Simulation summary

wurtzite beryllium oxide (space group P6_3mc), (v(Be) + Li(Be)) complex / DFT-HSE06 (remark: Li_Be–v_Be can rearrange into a lower defect) / association energy for Fermi level in the middle of the gap (isolated defects minus complex): -1.18 eV / association energy for Fermi level at the conduction band minimum (isolated defects minus complex): -1.18 eV / association energy for neutral defects (isolated defects minus complex): 1.07 eV
columbite-type magnesium metavanadate (space group Pbcn), point defect O(i) / r²SCAN with HSE06 band edges (remark: further charges may be stable) / double donor level (2+/1+) above Ev: 1.01 eV / double donor level (2+/1+) below Ec: 2.55 eV / donor level (1+/0) above Ev: 1.55 eV / donor level (1+/0) below Ec: 2.01 eV